According to r2SCAN+DMFT at 600 K with a fixed double counting, paramagnetic, Sc$_2$MoFe$_3$ (P6$_3$/mmc) (double counting: fixed, bands: r2scan, kelvin: 600) has a paramagnet's gap by DMFT of 0.0 eV, a paramagnet's largest lasting local moment along one axis by DMFT of 0.64 μB and a largest instantaneous local moment along one axis by DMFT of 1.91 μB.
At the PBEsol+DMFT at 600 K with a fixed double counting, paramagnetic level, MnRu3Si4 (P1) shows a paramagnet's gap by DMFT of 0.0 eV, an instantaneous local moment by DMFT of 2.83 μB and a lasting local moment by DMFT of 2.36 μB.
At the r2SCAN+DMFT at 600 K with a fixed double counting, paramagnetic level, Lu$_3$FeCo$_2$C$_3$ (P4$_2$/mmc) (double counting: fixed, bands: r2scan, kelvin: 600) shows a paramagnet's gap by DMFT of 0.0 eV, a paramagnet's largest lasting local moment along one axis by DMFT of 1.13 μB and a largest instantaneous local moment along one axis by DMFT of 1.95 μB.
At the r2SCAN+DMFT at 600 K with a fixed double counting, paramagnetic level, Co2Rh (Pnma) (double counting: fixed, bands: r2scan, kelvin: 600) shows a paramagnet's gap by DMFT of 0.0 eV, a paramagnet's largest lasting local moment along one axis by DMFT of 0.71 μB and a largest instantaneous local moment along one axis by DMFT of 1.59 μB.
According to PBEsol+DMFT at 600 K with a fixed double counting, paramagnetic, YMnFeB$_2$ (I$\bar{4}$m2) (double counting: fixed, bands: pbesol, kelvin: 600) has a paramagnet's gap by DMFT of 0.0 eV, a mass enhancement by DMFT of 2.23, an electronic heat capacity coefficient γ by DMFT, per formula unit of 39.0 mJ/(mol K²), a paramagnet's largest lasting local moment along one axis by DMFT of 1.23 μB and a largest instantaneous local moment along one axis by DMFT of 2.25 μB.
At the PBEsol+DMFT at 600 K with J = 0.92 eV and a fixed double counting, paramagnetic level, Ti$_4$Mn$_6$GeSi (P$\bar{3}$m1) (j: 0.92, double counting: fixed, bands: pbesol, kelvin: 600) shows a paramagnet's gap by DMFT of 0.0 eV, a mass enhancement by DMFT of 1.95, an electronic heat capacity coefficient γ by DMFT, per formula unit of 54.2 mJ/(mol K²), a paramagnet's largest lasting local moment along one axis by DMFT of 0.85 μB and a largest instantaneous local moment along one axis by DMFT of 2.24 μB.
At the PBEsol+DMFT at 600 K with a fixed double counting, paramagnetic level, Hf$_4$CoPd$_{11}$ (C2/m) (double counting: fixed, bands: pbesol, kelvin: 600) shows a paramagnet's gap by DMFT of 0.0 eV, a mass enhancement by DMFT of 1.70, an electronic heat capacity coefficient γ by DMFT, per formula unit of 24.4 mJ/(mol K²), a paramagnet's largest lasting local moment along one axis by DMFT of 0.65 μB and a largest instantaneous local moment along one axis by DMFT of 1.49 μB.
According to r2SCAN+DMFT at 600 K with a fixed double counting, paramagnetic, Ta$_2$VMnFe$_2$Sb$_3$ (P3m1) (double counting: fixed, bands: r2scan, kelvin: 600) has a paramagnet's gap by DMFT of 0.0 eV, a paramagnet's largest lasting local moment along one axis by DMFT of 1.17 μB and a largest instantaneous local moment along one axis by DMFT of 2.18 μB.